Calculated properties

Ru2Co3Cu5 (space group P-6m2) by r²SCAN+rVV10 => D(E) averaged from about 0.4 eV below to about 0.4 eV above EF 0.670 states/eV per atom, spin polarisation in the vicinity of the Fermi level -9.21 %, maximum site-projected spin moment 1.813 μ_B
In4AlSb5 (space group I-4m2), (100) surface, 9.1 Å film by DFT-r2SCAN => E_vac − E_CBM 3.82 eV
Hf2MoPd (space group P4/mmm, no. 123) by DFT (LDA) => D(E) averaged from about 0.4 eV below to about 0.4 eV above EF 0.691 states/eV per atom
PtAl4Si (space group R-3m, no. 166) by DFT-r2SCAN => formation energy -0.49 eV per atom
Ta2Mn (001) (space group I4/mmm, no. 139), 4.8 Å thick by DFT-HSE06 => D(E) averaged from about 0.2 eV below to about 0.2 eV above EF 0.765 states/eV per atom, spin polarisation in the vicinity of the Fermi level 12.12 %, maximum site-projected spin moment 1.151 μ_B
Ba3GeO (space group Pnma) by r²SCAN+D3(BJ) => formation energy -1.56 eV per atom
Nb3Al2C (space group P4_132, no. 213), lead incorporated on the niobium sublattice (PbNb), 1 out of 24 by AM05 => calculated energy gap between occupied and unoccupied states 0.000 eV
Sc2Ni5Cu5 (space group Pmmm, no. 47), titanium incorporated on the scandium sublattice (TiSc) (next to 10 Cu and 8 Ni), 1 out of 4 by DFT-r2SCAN => substitution energy E_sub 1.47 eV
Pt3Cu4Al (space group R3m, no. 160) by DFT-PBEsol => K0 196 GPa
LiBaBi (11-20) (space group P6_3/mmc, no. 194), 5.0 Å thick by revTPSS => calculated bandgap energy 0.69 eV
Ta4W3 (space group I4/mmm, no. 139), neutral tungsten vacancy (VW) (next to 4 Ta and 4 W), 35-atom host supercell by BEEF-vdW => D(E) averaged from about 0.4 eV below to about 0.4 eV above EF 0.923 states/eV per atom
Zr3Ti3Ge2Si (space group P-62m, no. 189) by LAK (remark: doubtful: it includes the strain energy of another functional's geometry) => formation energy -0.79 eV per atom
Ga5AlN6 (space group Pmm2, no. 25), neutral oxygen in an interstitial position (O(i)), 48-atom host supercell by B3LYP => calculated largest gap near EF 3.750 eV, calculated energy gap between occupied and unoccupied states 3.750 eV
NbCo2Te3 (space group P2_1/m, no. 11), sheet, 2-layer slab by DFT (LDA) => D(E) averaged from about 0.2 eV below to about 0.2 eV above EF 0.869 states/eV per atom, maximum site-projected spin moment 1.226 μ_B
Mn2IrSi (110) (space group F-43m, no. 216), 6.1 Å thick by PBEsol+DMFT => largest long-lived d-shell local moment in the paramagnetic state 3.542 μ_B, maximum equal-time d-shell moment 3.706 μ_B
C15 TaCr2, bismuth incorporated on the tantalum sublattice (BiTa), 1 out of 8 by DFT-r2SCAN => D(E) averaged from about 0.4 eV below to about 0.4 eV above EF 0.903 states/eV per atom
Co3Si2 (space group P-3m1), (10-11) surface, 8.0 Å film by DFT-PBEsol => D(E) averaged from about 0.2 eV below to about 0.2 eV above EF 0.924 states/eV per atom, spin polarisation in the vicinity of the Fermi level -45.55 %, maximum site-projected spin moment 1.054 μ_B
Ca2PtPd (110) (space group Fm-3m, no. 225), 7.3 Å thick by HSEsol (remark: doubtful: it includes the strain energy of another functional's geometry) => surface energy γ 0.90 J/m2
NbW2MoS8 (space group Pmm2, no. 25), neutral niobium interstitial (Nb(i)), 24-atom host supercell by optB88-vdW (remark: doubtful: the cells may differ in a second way, such as a distortion that only some of them made, so their differences needn't come from the stated change) => D(E) averaged from about 0.4 eV below to about 0.4 eV above EF 0.272 states/eV per atom
Hf2MoWS4Te4 (space group Cm, no. 8) by PET-OMAD-S (machine-learned potential) (remark: doubtful: it includes the strain energy of another functional's geometry) => mixing enthalpy with respect to P3m1 HfMoS2Te2 and P3m1 HfWS2Te2 -1.545 meV per atom
ZrTiTa2Si8 (space group C2, no. 5) by HSEsol => D(E) averaged from about 0.4 eV below to about 0.4 eV above EF 0.333 states/eV per atom
Ti2Co3NiSi3Ge (space group P1) by DFT-r2SCAN => formation energy -0.49 eV per atom
LaPdGa (10-10) (space group P-62m, no. 189), 12.4 Å thick by DFT-r2SCAN => work function 2.40 eV
Sr4CaS5 (space group I4/mmm, no. 139), neutral sulfur vacancy (VS) (next to 1 Ca and 5 Sr), 30-atom host supercell by DFT-r2SCAN => net spin magnetic moment per cell 0.000 μ_B, maximum site-projected spin moment 0.000 μ_B